C12H14Ru [P212121, #19] (at 3 GPa) was studied in r2SCAN+SOC, where its theoretical direct band gap equals 3.162 eV.
Within LDA, C14H10N4O4 [P-1, #2] (under uniaxial strain of -0.8% in the [100] direction) is found to have a theoretical direct band gap of 2.358 eV.